Simulation summary

monoclinic Ag5Cr2F12 (C2/m) | HSE06 | theoretical least direct gap 1.98 eV
monoclinic Al2Ge4Sr3 (C2/m), (001) surface | r2SCAN | surface energy 0.68 J/m²